Mg3P2 (space group P-3m1), +1% biaxial strain in the (0001) plane, other dimensions held
functional: PET-OMat-S (machine-learned potential)
energy relative to the unstrained cell: 2.021 meV/atom
mean in-plane stress, positive in tension: 1.609 GPa

Zn2STe (space group P-4m2, #115), biaxially strained by -3% in the (001) plane
functional: PET-OMAD-S (machine-learned potential)
energy relative to the unstrained cell: 11.31 meV/atom
mean in-plane stress, positive in tension: -2.606 GPa

Bi3SbTe6 (space group R3m, #160), biaxially strained by -1.5% in the (0001) plane
functional: GFN1-xTB (tight binding)
energy relative to the unstrained cell: 2.512 meV/atom
mean in-plane stress, positive in tension: -0.900 GPa

In2GaAlN4 (space group I-4, #82), [100], [001] shear strain component = +1.5%
functional: GGA-PBEsol
energy relative to the unstrained cell: 1.076 meV/atom
shear stress: 1.765 GPa

ZnSiN2 (space group P3m1, #156), [11-20], [1-100] shear strain component = +2.25%
functional: PET-MAD-S 1.6 (machine-learned potential)
energy relative to the unstrained cell: 1.738 meV/atom
shear stress: 2.385 GPa

WMoO6 (space group P4cc, #103), uniaxially strained by +0.75% along [001]
functional: GGA-PBEsol
energy relative to the unstrained cell: 0.243 meV/atom
uniaxial stress, positive in tension: 1.041 GPa

Sb2S3, nanosheet, uniaxial Δa/a_0 = +4.8%, with a the shortest lattice vector
functional: PET-MAD-S 1.6 (machine-learned potential)
energy relative to the unstrained cell: 9.886 meV/atom
uniaxial stress, positive in tension: 2.607 N/m

NaAlTe2 (space group I4/mcm, #140), biaxially strained by -1% in the (001) plane
functional: GGA-PBEsol
energy relative to the unstrained cell: 1.250 meV/atom
mean in-plane stress, positive in tension: -0.576 GPa

InSbSe2Te (space group R3m), +2% biaxial strain in the (0001) plane
functional: MACE-MPA-0+D3(BJ) (machine-learned potential)
energy relative to the unstrained cell: 4.262 meV/atom
mean in-plane stress, positive in tension: 1.265 GPa

NbTi3Si2Ge2 (space group Pmmm), +0.75% uniaxial strain along [010]
functional: GGA-PBEsol
energy relative to the unstrained cell: 0.179 meV/atom
uniaxial stress, positive in tension: 0.974 GPa

Ti4NbN5 (space group C2/m, #12), (010) plane strained biaxially by +2%, remaining dimensions unchanged
functional: SevenNet-l3i5 (machine-learned potential)
energy relative to the unstrained cell: 16.63 meV/atom
mean in-plane stress, positive in tension: 13.02 GPa

HgIn (space group R-3m), -1.2% biaxial strain in the (0001) plane
functional: GGA-PBEsol
remark: doubtful
energy relative to the unstrained cell: 1.290 meV/atom

ScNbSn4 (space group I422, #97), biaxially strained by -1.5% in the (110) plane
functional: MACE-MPA-0 (machine-learned potential)
energy relative to the unstrained cell: 3.723 meV/atom
mean in-plane stress, positive in tension: -1.734 GPa

TiSnS4 (space group Imma), +2% uniaxial strain along [100]
functional: PET-OMAD-S (machine-learned potential)
energy relative to the unstrained cell: 2.073 meV/atom
uniaxial stress, positive in tension: 1.547 GPa

BaSrZr2O6 (space group Imm2), -1% biaxial strain in the (010) plane
functional: GGA-PBEsol
energy relative to the unstrained cell: 3.325 meV/atom
mean in-plane stress, positive in tension: -3.689 GPa

Tl2SnTe3 (space group C2/m, #12), biaxially strained by +2.4% in the (001) plane
functional: LDA
energy relative to the unstrained cell: 5.835 meV/atom
mean in-plane stress, positive in tension: 1.133 GPa

spinel Lu2CdS4, (001) plane strained biaxially by +1.6%, remaining dimensions unchanged
functional: r²SCAN
energy relative to the unstrained cell: 5.150 meV/atom
mean in-plane stress, positive in tension: 2.346 GPa

Ga4Al2P5As (space group Pmm2), -1% uniaxial strain along [010]
functional: GFN1-xTB (tight binding)
energy relative to the unstrained cell: 0.682 meV/atom
uniaxial stress, positive in tension: -0.995 GPa

8H-ZnS, biaxially strained by +1.6% in the (0001) plane
functional: PET-OMAD-S (machine-learned potential)
energy relative to the unstrained cell: 4.656 meV/atom
mean in-plane stress, positive in tension: 2.383 GPa

wurtzite AlN (space group P63mc), -0.8% biaxial strain in the (0001) plane
functional: MEAM (force field)
energy relative to the unstrained cell: 1.533 meV/atom
mean in-plane stress, positive in tension: -2.971 GPa

TiMo3N4 (space group P2/m, #10), biaxially strained by -0.8% in the (100) plane
functional: MACE-MPA-0 (machine-learned potential)
energy relative to the unstrained cell: 2.822 meV/atom
mean in-plane stress, positive in tension: -5.696 GPa

marcasite-type OsAs2, biaxially strained by +0.5% in the (010) plane
functional: LDA
energy relative to the unstrained cell: 1.096 meV/atom
mean in-plane stress, positive in tension: 2.003 GPa

BaSrHfTiO6 (space group P4/nmm, #129), (001) plane strained biaxially by -2.25%, remaining dimensions unchanged
functional: GGA-PBEsol
energy relative to the unstrained cell: 20.32 meV/atom
mean in-plane stress, positive in tension: -11.27 GPa

Nd2CuO4 (space group I4/mmm, #139), (001) plane strained biaxially by +1.5%, remaining dimensions unchanged
functional: CHGNet 0.3.0 (machine-learned potential)
energy relative to the unstrained cell: 6.394 meV/atom
mean in-plane stress, positive in tension: 4.894 GPa